Calculated properties

At the scalar-relativistic MP2 level, the isolated neutral P–As diatomic system (lowest-energy electronic solution found, vs. two non-interacting atoms) (remark: not checked against measurements) shows an interaction energy (0.2 Å apart) of 9358.4 eV, an interaction energy (0.25 Å apart) of 5830.6 eV, an interaction energy (0.3 Å apart) of 3775.7 eV, an interaction energy (0.35 Å apart) of 2553.6 eV, an interaction energy (0.4 Å apart) of 1802.9 eV and an interaction energy (0.45 Å apart) of 1322.5 eV.

According to scalar-relativistic CCSD(T), the isolated neutral Si–Au diatomic system (lowest-energy electronic solution found, vs. two non-interacting atoms) (remark: not checked against measurements) has an interaction energy (1.8 Å apart) of -0.364 eV and an interaction energy (2 Å apart) of -2.429 eV.

At the scalar-relativistic MP2 level, the isolated neutral V–I diatomic system (lowest-energy electronic solution found, vs. two non-interacting atoms) (remark: not checked against measurements) shows an interaction energy (1.5 Å apart) of 22.06 eV, an interaction energy (1.6 Å apart) of 13.84 eV, an interaction energy (1.8 Å apart) of 4.120 eV and an interaction energy (2 Å apart) of -0.289 eV.

According to scalar-relativistic MP2, the isolated neutral Pd–Ba diatomic system (lowest-energy electronic solution found, vs. two non-interacting atoms) (remark: not checked against measurements) has an interaction energy (1.3 Å apart) of 66.09 eV, an interaction energy (1.4 Å apart) of 40.89 eV, an interaction energy (1.5 Å apart) of 24.74 eV, an interaction energy (1.6 Å apart) of 14.28 eV, an interaction energy (1.8 Å apart) of 3.204 eV and an interaction energy (2 Å apart) of -1.109 eV.

According to scalar-relativistic ωB97M-V, an isolated pair of neutral Sc and Ga atoms (lowest electronic state found, relative to the separate atoms) (remark: not checked against measurements) has an interaction energy (1.1 Å apart) of 64.10 eV, an interaction energy (1.2 Å apart) of 41.93 eV, an interaction energy (1.3 Å apart) of 27.66 eV, an interaction energy (1.4 Å apart) of 18.45 eV, an interaction energy (1.5 Å apart) of 12.43 eV and an interaction energy (1.6 Å apart) of 8.454 eV.

At the scalar-relativistic MP2 level, the isolated neutral Cd–Pt diatomic system (lowest-energy electronic solution found, vs. two non-interacting atoms) (remark: not checked against measurements; lacks spin-orbit coupling, which matters here; less sure, as one determinant describes the pair poorly) shows an interaction energy (2.2 Å apart) of -1.003 eV and an interaction energy (2.4 Å apart) of -1.325 eV.

According to scalar-relativistic ωB97M-V, the isolated neutral Li–As diatomic system (lowest-energy electronic solution found, vs. two non-interacting atoms) (remark: not checked against measurements) has an interaction energy (0.35 Å apart) of 574.0 eV, an interaction energy (0.4 Å apart) of 419.4 eV, an interaction energy (0.45 Å apart) of 314.0 eV, an interaction energy (0.5 Å apart) of 237.2 eV, an interaction energy (0.6 Å apart) of 136.7 eV and an interaction energy (0.7 Å apart) of 80.81 eV.

According to scalar-relativistic LDA, the isolated neutral Ca–Mo diatomic system (lowest-energy electronic solution found, vs. two non-interacting atoms) (remark: not checked against measurements) has an interaction energy (2 Å apart) of 0.156 eV, an interaction energy (2.2 Å apart) of -0.490 eV, an interaction energy (2.4 Å apart) of -0.769 eV, an interaction energy (2.6 Å apart) of -0.781 eV and an interaction energy (2.8 Å apart) of -1.030 eV.

At the scalar-relativistic ωB97M-V level, the isolated neutral B–Tc diatomic system (lowest-energy electronic solution found, vs. two non-interacting atoms) (remark: not checked against measurements) shows an interaction energy (0.125 Å apart) of 9915.8 eV, an interaction energy (0.15 Å apart) of 7166.4 eV, an interaction energy (0.2 Å apart) of 4204.6 eV, an interaction energy (0.25 Å apart) of 2721.3 eV, an interaction energy (0.3 Å apart) of 1815.9 eV and an interaction energy (0.35 Å apart) of 1239.3 eV.

According to scalar-relativistic Hartree-Fock, the isolated neutral N–Ta diatomic system (lowest-energy electronic solution found, vs. two non-interacting atoms) (remark: not checked against measurements) has an interaction energy (0.2 Å apart) of 8079.7 eV, an interaction energy (0.25 Å apart) of 4923.8 eV, an interaction energy (0.3 Å apart) of 3205.2 eV, an interaction energy (0.35 Å apart) of 2154.3 eV, an interaction energy (0.4 Å apart) of 1484.9 eV and an interaction energy (0.45 Å apart) of 1052.1 eV.

At the scalar-relativistic r2SCAN level, an isolated pair of neutral Mn and Ru atoms (lowest electronic state found, relative to the separate atoms) (remark: not checked against measurements) shows an interaction energy (0.6 Å apart) of 985.7 eV, an interaction energy (0.7 Å apart) of 532.5 eV, an interaction energy (0.8 Å apart) of 296.7 eV, an interaction energy (0.9 Å apart) of 171.4 eV, an interaction energy (1 Å apart) of 100.5 eV and an interaction energy (1.1 Å apart) of 58.65 eV.

According to scalar-relativistic Hartree-Fock, an isolated pair of neutral Cd and Hg atoms (lowest electronic state found, relative to the separate atoms) (remark: not checked against measurements) has an interaction energy (1.5 Å apart) of 42.62 eV, an interaction energy (1.6 Å apart) of 28.65 eV, an interaction energy (1.8 Å apart) of 13.35 eV, an interaction energy (2 Å apart) of 6.391 eV, an interaction energy (2.2 Å apart) of 3.220 eV and an interaction energy (2.4 Å apart) of 1.722 eV.

According to scalar-relativistic r2SCAN, the isolated neutral P–Ru diatomic system (lowest-energy electronic solution found, vs. two non-interacting atoms) (remark: not checked against measurements) has an interaction energy (1.8 Å apart) of -2.319 eV and an interaction energy (2 Å apart) of -3.296 eV.

According to scalar-relativistic ωB97M-V, the isolated neutral B–Br diatomic system (lowest-energy electronic solution found, vs. two non-interacting atoms) (remark: not checked against measurements) has an interaction energy (0.125 Å apart) of 8360.9 eV, an interaction energy (0.15 Å apart) of 6032.2 eV, an interaction energy (0.2 Å apart) of 3448.9 eV, an interaction energy (0.25 Å apart) of 2185.0 eV, an interaction energy (0.3 Å apart) of 1496.0 eV and an interaction energy (0.35 Å apart) of 1062.3 eV.

At the scalar-relativistic LDA level, the isolated neutral Ga–Pb diatomic system (lowest-energy electronic solution found, vs. two non-interacting atoms) (remark: not checked against measurements) shows an interaction energy (0.35 Å apart) of 8792.8 eV, an interaction energy (0.4 Å apart) of 6056.0 eV, an interaction energy (0.45 Å apart) of 4284.5 eV, an interaction energy (0.5 Å apart) of 3063.2 eV, an interaction energy (0.6 Å apart) of 1616.3 eV and an interaction energy (0.7 Å apart) of 916.0 eV.

According to scalar-relativistic MP2, the isolated neutral Al–Fe diatomic system (lowest-energy electronic solution found, vs. two non-interacting atoms) (remark: not checked against measurements) has an interaction energy (1 Å apart) of 54.92 eV, an interaction energy (1.5 Å apart) of 6.353 eV, an interaction energy (1.6 Å apart) of 3.487 eV, an interaction energy (2 Å apart) of -0.025 eV and an interaction energy (2.2 Å apart) of -0.483 eV.

At the scalar-relativistic r2SCAN level, the isolated neutral Nb–Ta diatomic system (lowest-energy electronic solution found, vs. two non-interacting atoms) (remark: not checked against measurements) shows an interaction energy (0.8 Å apart) of 595.0 eV, an interaction energy (0.9 Å apart) of 353.6 eV and an interaction energy (1 Å apart) of 211.2 eV.

At the scalar-relativistic CCSD(T) level, an isolated pair of neutral Hg and Tl atoms (lowest electronic state found, relative to the separate atoms) (remark: not checked against measurements) shows an interaction energy (0.45 Å apart) of 8384.3 eV, an interaction energy (0.9 Å apart) of 646.6 eV, an interaction energy (1 Å apart) of 410.5 eV and an interaction energy (1.1 Å apart) of 265.8 eV.

According to scalar-relativistic ωB97M-V, the isolated neutral Ga–Ta diatomic system (lowest-energy electronic solution found, vs. two non-interacting atoms) (remark: not checked against measurements; lacks spin-orbit coupling, which matters here) has an interaction energy (1.6 Å apart) of 12.03 eV, an interaction energy (1.8 Å apart) of 4.396 eV, an interaction energy (2 Å apart) of 1.127 eV, an interaction energy (2.2 Å apart) of -0.632 eV and an interaction energy (2.4 Å apart) of -1.410 eV.

At the scalar-relativistic LDA level, the isolated neutral Y–Au diatomic system (lowest-energy electronic solution found, vs. two non-interacting atoms) (remark: not checked against measurements) shows an interaction energy (1.4 Å apart) of 38.58 eV, an interaction energy (1.5 Å apart) of 23.79 eV, an interaction energy (1.6 Å apart) of 14.18 eV, an interaction energy (1.8 Å apart) of 3.593 eV, an interaction energy (2 Å apart) of -1.207 eV and an interaction energy (2.2 Å apart) of -3.255 eV.

At the scalar-relativistic r2SCAN level, the isolated neutral Fe–Cu diatomic system (lowest-energy electronic solution found, vs. two non-interacting atoms) (remark: not checked against measurements) shows an interaction energy (0.6 Å apart) of 615.4 eV, an interaction energy (0.7 Å apart) of 346.3 eV, an interaction energy (0.8 Å apart) of 206.0 eV, an interaction energy (0.9 Å apart) of 125.3 eV, an interaction energy (1 Å apart) of 76.07 eV and an interaction energy (1.1 Å apart) of 46.31 eV.

At the scalar-relativistic r2SCAN level, the isolated neutral K–Tl diatomic system (lowest-energy electronic solution found, vs. two non-interacting atoms) (remark: not checked against measurements; lacks spin-orbit coupling, which matters here) shows an interaction energy (1.6 Å apart) of 19.32 eV, an interaction energy (1.8 Å apart) of 9.711 eV, an interaction energy (2 Å apart) of 4.836 eV, an interaction energy (2.2 Å apart) of 2.292 eV, an interaction energy (2.4 Å apart) of 0.966 eV and an interaction energy (2.6 Å apart) of 0.303 eV.

At the scalar-relativistic LDA level, the isolated neutral B–As diatomic system (lowest-energy electronic solution found, vs. two non-interacting atoms) (remark: not checked against measurements) shows an interaction energy (0.1 Å apart) of 11464.2 eV, an interaction energy (0.125 Å apart) of 7935.8 eV, an interaction energy (0.15 Å apart) of 5728.8 eV, an interaction energy (0.2 Å apart) of 3253.5 eV, an interaction energy (0.25 Å apart) of 2028.6 eV and an interaction energy (0.3 Å apart) of 1364.7 eV.

At the scalar-relativistic LDA level, an isolated pair of neutral V and Sr atoms (lowest electronic state found, relative to the separate atoms) (remark: not checked against measurements) shows an interaction energy (0.6 Å apart) of 847.8 eV, an interaction energy (0.7 Å apart) of 509.4 eV, an interaction energy (0.8 Å apart) of 309.9 eV, an interaction energy (0.9 Å apart) of 189.6 eV, an interaction energy (1 Å apart) of 120.3 eV and an interaction energy (1.1 Å apart) of 76.74 eV.